DFT results

compound  symmetry  theory  result
Au$_5$Cu$_2$Pt  Pbam  r2SCAN meta-GGA  d$_{NN}$(Cu–Au) 2.77 Å; d$_{NN}$(Pt–Cu) 2.78 Å
Ra$_2$S$_4$U  Pbam  r2SCAN+rVV10  d$_{NN}$(U–S) 2.65 Å; d$_{NN}$(Ra–S) 3.18 Å